crystal, symmetry, system, theory, remark, result
LaYNb2O8, "C2, no. 5", "Mo at the Nb position (site 2 of 2), 1 of 4 replaced", GGA-PBEsol, -, total spin moment per cell 1 μB
SnGeSe4, I-4, "Al substituting for Sn, 12.5% Al", PBE+D3, doubtful, total spin moment per cell 0.000 μB; highest spin magnetic moment among all atomic sites 0.000 μB
ordered Mg0.5Cd0.5S, "P3m1, no. 156", "P at the S position (next to 3 Cd and 1 Mg), 1 of 18 replaced", PBE+D3(BJ), -, total spin moment per cell 0.998 μB; highest spin magnetic moment among all atomic sites 0.220 μB
ordered CsMgBr1.5I1.5, "P-6m2, no. 187", "neutral Cs monovacancy (site 2 of 2), 30-atom supercell", PW91, "doubtful: the moment doesn't fit the electron count, so bands are partly filled on this k-mesh", total spin moment per cell 0.580 μB; highest spin magnetic moment among all atomic sites 0.035 μB
2H-LiNbS2, P63/mmc, "neutral Nb vacancy, 32-atom cell", GGA-PBE, doubtful, total spin moment per cell 0.002 μB; highest spin magnetic moment among all atomic sites 0.000 μB
CuAu-ordered In0.5Ga0.5Sb, -, "neutral Ga monovacancy, 32-atom supercell", GGA-PBE, doubtful, total spin moment per cell 0.494 μB; highest spin magnetic moment among all atomic sites 0.024 μB
AlBNP, "P-6m2, no. 187", "Ti at the Al position, (0001) biaxial strain ε_∥ = +1.5% (ordered-cell indexing), 25% Ti", PBE+D3(BJ), doubtful, total spin moment per cell 0.146 μB; highest spin magnetic moment among all atomic sites 0.013 μB
ordered Ga0.5Al0.5N, "P3m1, no. 156", "neutral antisite Ga on the N sublattice (next to 3 Al and 1 Ga), 36-atom supercell", GGA-PBE, -, total spin moment per cell 2 μB; highest spin magnetic moment among all atomic sites 0.417 μB
ordered WS1.25Se0.75, "P3m1, no. 156", "Cl at the S position (site 4 of 5), 1 of 15 replaced", MS2, doubtful, total spin moment per cell 0.343 μB; highest spin magnetic moment among all atomic sites 0.069 μB
ordered ScIn0.5Ga0.5O3, "R3, no. 146", "Zn at the Ga position, 1 of 4 replaced", r²SCAN, -, total spin moment per cell 1 μB; highest spin magnetic moment among all atomic sites 0.119 μB
WMoS3Te, P3m1, "Sb substituting for Te, 1 in 4", HSEsol, doubtful, total spin moment per cell 0.499 μB; highest spin magnetic moment among all atomic sites 0.060 μB
magnesium telluride, "Cmc21, no. 36", "As at the Te position, +1.5% biaxial strain in the (10-10) plane, 1/16 doping", vdW-DF-cx, -, total spin moment per cell 0.997 μB; highest spin magnetic moment among all atomic sites 0.475 μB
ordered In0.75Ga0.25Te0.5Se0.5, "P3m1, no. 156", "Pb at the In position (next to 1 In and 3 Se), 1 of 12 replaced", PBE+D3(BJ), "doubtful: the moment doesn't fit the electron count, so bands are partly filled on this k-mesh", total spin moment per cell 0.556 μB; highest spin magnetic moment among all atomic sites 0.074 μB
copper chromium disulfide, "R3m, no. 160", "neutral Cu monovacancy, 28-atom supercell", r²SCAN, "doubtful: the moment doesn't fit the electron count, so bands are partly filled on this k-mesh", total spin moment per cell 20.15 μB; highest spin magnetic moment among all atomic sites 3.050 μB
iridium dioxide, "P42/mnm, no. 136", "Cr at the Ir position, 1 of 8 replaced", HSE, "doubtful: the run may have ended in a false, metastable or unconverged electronic or spin state", total spin moment per cell 0.930 μB; highest spin magnetic moment among all atomic sites 0.757 μB
GaAl2N3, "Cm, no. 8", "neutral N monovacancy (site 6 of 6), 24-atom supercell", HSE, doubtful, total spin moment per cell 0.500 μB; highest spin magnetic moment among all atomic sites 0.049 μB